Calculated properties

With ωB97M-V//ωB97X-D3(BJ), we obtain for gaseous ZrClI⁻ (anion of: chloroiodozirconium) (remark: a ground state's spin is unsure) a multiplicity of the electronic ground state of 2.

Calculations on gaseous MoClBr4⁺ (cation of: tetrabromochloromolybdenum) with ωB97M-V//ωB97X-D3(BJ) (remark: a ground state's spin is unsure) yield a multiplicity of the electronic ground state of 1.

Calculations on gaseous MoCl4Br⁺ (cation of: bromotetrachloromolybdenum) with ωB97M-V//ωB97X-D3(BJ) yield a multiplicity of the electronic ground state of 1.

With ωB97M-V//ωB97X-D3(BJ), we obtain for gaseous NMe2⁻ (anion of: dimethylaminyl radical) a multiplicity of the electronic ground state of 1.

Calculations on gaseous V(nPr)4 with ωB97M-V//PBE0-D3(BJ) yield a ground-state spin multiplicity (2S+1) of 2.

With ωB97M-V//ωB97X-D3(BJ), we obtain for gaseous In(NCO) (name: (isocyanato)indium) a multiplicity of the electronic ground state of 1.

Calculations on gaseous SiCl(CH2)(CH3)2 with ωB97M-V//ωB97X-D3(BJ) yield a ground-state spin multiplicity (2S+1) of 2.

With ωB97M-V//ωB97X-D3(BJ), we obtain for gaseous Ir(NH2)2 (name: diamidoiridium) a multiplicity of the electronic ground state of 2.

With ωB97M-V//PBE0-D3(BJ), we obtain for gaseous PBr2 a ground-state spin multiplicity (2S+1) of 2.

Calculations on gaseous PdO(OH) (name: hydroxooxopalladium) with ωB97M-V//ωB97X-D3(BJ) yield a multiplicity of the electronic ground state of 4.

With ωB97M-V//ωB97X-D3(BJ), we obtain for gaseous TaH4⁺ (cation of: tantalum tetrahydride) a multiplicity of the electronic ground state of 1.

With ωB97M-V//ωB97X-D3(BJ), we obtain for gaseous Mo(CO)3(CNMe) (name: tricarbonyl(methyl isocyanide)molybdenum) a multiplicity of the electronic ground state of 1.

With ωB97M-V//ωB97X-D3(BJ), we obtain for gaseous ZrCl(NH2)2⁺ (cation of: diamidochlorozirconium) a multiplicity of the electronic ground state of 1.

With ωB97M-V//ωB97X-D3(BJ), we obtain for gaseous Al(acac)2⁻ (anion of: bis(acetylacetonato)aluminium) (remark: a ground state's spin is unsure; spin-contaminated) a multiplicity of the electronic ground state of 1.

With ωB97M-V//ωB97X-D3(BJ), we obtain for gaseous SeI3⁻ (anion of: selenium triiodide) a multiplicity of the electronic ground state of 1.

Calculations on gaseous Mo(EtCp)(CO)2(NO)⁻ (anion of: dicarbonyl(ethylcyclopentadienyl)(nitrosyl)molybdenum) with ωB97M-V//ωB97X-D3(BJ) yield a multiplicity of the electronic ground state of 2.

Calculations on gaseous Bi(NMe2)⁻ (anion of: (dimethylamido)bismuth) with ωB97M-V//ωB97X-D3(BJ) yield a multiplicity of the electronic ground state of 2.

With ωB97M-V//ωB97X-D3(BJ), we obtain for gaseous WOBr⁻ (anion of: bromooxotungsten) (remark: a ground state's spin is unsure) a multiplicity of the electronic ground state of 3.

With ωB97M-V//ωB97X-D3(BJ), we obtain for gaseous MoF4(NH2)⁺ (cation of: amidotetrafluoromolybdenum) a multiplicity of the electronic ground state of 1.

With ωB97M-V//ωB97X-D3(BJ), we obtain for gaseous Nb(SH)⁻ (anion of: (sulfanyl)niobium) (remark: a ground state's spin is unsure) a multiplicity of the electronic ground state of 4.

Calculations on gaseous GeClBr2⁺ (cation of: dibromochlorogermyl radical) with ωB97M-V//ωB97X-D3(BJ) yield a multiplicity of the electronic ground state of 1.

Calculations on gaseous RhF(CO)2 (name: dicarbonylfluororhodium) with ωB97M-V//ωB97X-D3(BJ) yield a multiplicity of the electronic ground state of 1.

With ωB97M-V//PBE0-D3(BJ), we obtain for gaseous Rh(iPr-amd)(C2H4)2 (iPr-amd: N,N'-diisopropylacetamidinato) a ground-state spin multiplicity (2S+1) of 1.

With ωB97M-V//PBE0-D3(BJ), we obtain for gaseous Ga(tfac) (tfac: trifluoroacetylacetonato) a ground-state spin multiplicity (2S+1) of 1.